DFT results

CaMg₅Se₆ [No. 12], +1% biaxial strain in the (100) plane
functional: PBEsol
static dielectric constant: 19

OsP₄ [No. 20]
functional: PBEsol
remark: doubtful
static dielectric constant: 23

Mg2SnGeAsP3 [P1]
functional: r²SCAN
static dielectric constant: 11

CaWO₄ [No. 88]
functional: r²SCAN
static dielectric constant: 10
measured: static permittivity 10 (ceramic, microwave frequency, sintered 1150 C)